Calculated properties

Q: What does DFT (PBE) give for YScO3 (P3m1) (remark: without LO-TO splitting)?
A: The highest Γ-point phonon frequency is 543 cm⁻¹.

Task: estimate the MACE-MPA-0 (machine-learned potential) result for Ti3V2Ge3 (P63/mcm) (remark: without LO-TO splitting).
Answer: highest Γ-point phonon frequency 280 cm⁻¹

Q: What does DFT (PBEsol) give for BaCaMgTeO₆ (F-43m, cubic) (on the lattice of BaSrMgTeO6) (remark: without LO-TO splitting)?
A: The highest Γ-point phonon frequency is 749 cm⁻¹.

Task: estimate the PET-OMat-S+D3(BJ) (machine-learned potential) result for ZnIn2S4 (P63mc) (remark: without LO-TO splitting).
Answer: highest Γ-point phonon frequency 368 cm⁻¹